Calculated properties

N(CH$_3$)$_3$ adlayer on the Al/Ru-terminated RuAl(110) surface, lateral cell area: 1.01 nm² by r2SCAN+rVV10//rev-vdW-DF2 (remark: not checked against measurements; the slab's lower magnetic state isn't used) → coverage-averaged adsorption energy at 1.0/nm², per adsorbate, negative when stable -1.25 eV, coverage-averaged adsorption energy at 2.0/nm², per adsorbate, negative when stable -1.19 eV
CH$_2$CHCHCH$_2$ adlayer on the Rh(100) surface, lateral cell area: 1.16 nm² by rev-vdW-DF2 → coverage-averaged adsorption energy at 0.9/nm², per adsorbate, negative when stable -2.72 eV, coverage-averaged adsorption energy at 1.7/nm², per adsorbate, negative when stable -2.68 eV, coverage-averaged adsorption energy at 2.6/nm², per adsorbate, negative when stable -2.60 eV, coverage-averaged adsorption energy at 3.4/nm², per adsorbate, negative when stable -2.50 eV